First-principles data

Compound, Case, Functional, Remark, Result
"AlP:Si (F-43m, [Si] = 1.5×10²¹ cm⁻³, 6.25% of the Al sublattice)", "periodic array of neutral dopants, at the undoped r2SCAN lattice, no spin-orbit coupling", DFT (r2SCAN), not checked against measurements, number of free electrons per dopant 1
"ZrO2:(Zn,W) in the polar Pca2₁ phase, on 6.25% and 6.25% of cation sites respectively", "stress-free, one quasi-random Zr28Zn2W2O64 cell, uniform polarization reversal with oxygen crossing the cation planes, through Pbcm", r2SCAN+rVV10, this method missed its lab check; real films switch at far lower fields, intrinsic coercive field from the path's steepest slope (forward) 12.8 MV/cm; intrinsic coercive field from the path's steepest slope (backward) 11.8 MV/cm